Simulation summary

The reaction O-H* + Ru(EtCp)(NC4H4) → O-Ru(EtCp)* + pyrrole (Ru(EtCp)(NC4H4) = (ethylcyclopentadienyl)(pyrrolyl)ruthenium) on amorphous SiO2 surface with an OH density of 4.1 nm⁻² (1.45 nm² slab cell, gas phase at 10 Pa) was studied in transition-state theory on r2SCAN+rVV10 (remark: this method missed its lab check on sticking probabilities; a lower path may exist; an upper limit; one patch of a glass that a learned potential made; the slab has a lower form), where its log10 of the net rate per site in s⁻¹ at 150 °C, ignoring competing reactions equals -5.1, its log10 of the net rate per site in s⁻¹ at 250 °C, ignoring competing reactions equals -1.7, its log10 of the net rate per site in s⁻¹ at 350 °C, ignoring competing reactions equals -0.8 and its log10 of the net rate per site in s⁻¹ at 450 °C, ignoring competing reactions equals -0.3. The reaction HfI4 → HfI3* + I* at a full inhibitor layer of trimethoxy(propyl)silane (bound by Si(nPr)(OMe)3 → SiC6H15O3* + ½ H2; 1.9 per nm²), less one molecule per cell, on Ru (0001), bare (1.57 nm² slab cell, gas phase at 10 Pa) was studied in transition-state theory on rev-vdW-DF2//r2SCAN+rVV10 (remark: not checked against measurements; an unconfirmed saddle; the product can fall back, so it assumes a further step that takes 1 s; with estimated vibrations), where its log10 of the net rate per site in s⁻¹ at 150 °C, ignoring competing reactions equals -1.6, its log10 of the net rate per site in s⁻¹ at 250 °C, ignoring competing reactions equals -1.2 and its log10 of the net rate per site in s⁻¹ at 350 °C, ignoring competing reactions equals -0.9. The reaction O-H* + Hf(NMe2)4 → O-Hf(NMe2)3* + HNMe2 (Hf(NMe2)4 = tetrakis(dimethylamido)hafnium) at a full inhibitor layer of ethanol (bound by EtOH + OH* → C2H5O* + H2O; 5.4 per nm²), less one molecule per cell, on amorphous Al2O3 surface with an OH density of 7.2 nm⁻² (1.11 nm² slab cell, gas phase at 10 Pa) was studied in transition-state theory on ωB97M-V//r2SCAN+rVV10 (remark: not checked against measurements; from a constrained structure, not a true saddle; one patch of a glass that a learned potential made; the slab has a lower form; with estimated vibrations), where its log10 of the net rate per site in s⁻¹ at 150 °C, ignoring competing reactions equals -11.9, its log10 of the net rate per site in s⁻¹ at 250 °C, ignoring competing reactions equals -10.7 and its log10 of the net rate per site in s⁻¹ at 350 °C, ignoring competing reactions equals -9.8. Within transition-state theory on ωB97M-V//r2SCAN+rVV10, the reaction Mo(CO)6 → MoC6O6(NH2)* (in which the surface's Si-N bond parts, with what it took from the surface in brackets) at a full inhibitor layer of butyltrihydroxysilane (bound by Si(nBu)(OH)3 + NH2* → SiC4H11O3* + NH3; 3.4 per nm²) on amorphous Si3N4 with 4.3 NH2 and 4.3 NH per nm² (1.16 nm² cell, gas at 10 Pa) (remark: not checked against measurements; from a constrained structure, not a true saddle; its edge-sharing tetrahedra may be unusually reactive; one patch of a glass that a learned potential made; the final products' energy is unknown; the slab has a lower form; with estimated vibrations) is found to have a log10 of the net rate per site in s⁻¹ at 150 °C, ignoring competing reactions of -47.0, a log10 of the net rate per site in s⁻¹ at 250 °C, ignoring competing reactions of -38.1 and a log10 of the net rate per site in s⁻¹ at 350 °C, ignoring competing reactions of -32.0. Within transition-state theory on r2SCAN+rVV10, the reaction O-H* + HfCp(NMe2)3 → O-Hf(C5H5)(NMe2)2* + HNMe2 (HfCp(NMe2)3 = (cyclopentadienyl)tris(dimethylamido)hafnium) on amorphous HfO2 with 6.7 OH per nm² (1.19 nm² cell, gas at 10 Pa) (remark: this method missed its lab check on sticking probabilities; a lower path may exist; includes a rearrangement of the surface; one patch of a glass that a learned potential made) is found to have a log10 of the net rate per site in s⁻¹ at 150 °C, ignoring competing reactions of 4.1, a log10 of the net rate per site in s⁻¹ at 250 °C, ignoring competing reactions of 4.1, a log10 of the net rate per site in s⁻¹ at 350 °C, ignoring competing reactions of 4.0 and a log10 of the net rate per site in s⁻¹ at 450 °C, ignoring competing reactions of 3.9. The reaction EtI → C2H4I* + H* (by C-H scission; EtI = iodoethane) on Cu (111), bare (0.88 nm² slab cell, gas phase at 10 Pa) was studied in transition-state theory on r2SCAN+rVV10 (remark: this method missed its lab check on sticking probabilities; a lower path may exist; assumes that the H is carried off; with estimated vibrations), where its log10 of the net rate per site in s⁻¹ at 150 °C, ignoring competing reactions equals -5.5, its log10 of the net rate per site in s⁻¹ at 250 °C, ignoring competing reactions equals -4.2, its log10 of the net rate per site in s⁻¹ at 350 °C, ignoring competing reactions equals -3.2 and its log10 of the net rate per site in s⁻¹ at 450 °C, ignoring competing reactions equals -2.5. Within transition-state theory on optB88-vdW//r2SCAN+rVV10, the reaction [C2H3O2]* + HfCl4 → Cl* + [C2H3O2]HfCl3* at a full inhibitor layer of acetic acid (bound by AcOH → C2H3O2* + ½ H2; 7.4 per nm²) on W (110), bare (1.48 nm² slab cell, gas phase at 10 Pa) (remark: not checked against measurements; a chelated product may be lower; an unconfirmed saddle; with estimated vibrations) is found to have a log10 of the net rate per site in s⁻¹ at 150 °C, ignoring competing reactions of -25.6, a log10 of the net rate per site in s⁻¹ at 250 °C, ignoring competing reactions of -21.0 and a log10 of the net rate per site in s⁻¹ at 350 °C, ignoring competing reactions of -17.8.